Simulation summary

Within rev-vdW-DF2, PF3 adsorbed on the P-precovered (7.9 nm⁻²), Al/Rh-terminated RhAl(110) surface (1.01 nm² cell) (remark: the layer has a lower arrangement that the search missed; the search may have missed a lower arrangement of the layer) is found to have a largest F-P bond length inside the adsorbate of 1.60 angstrom.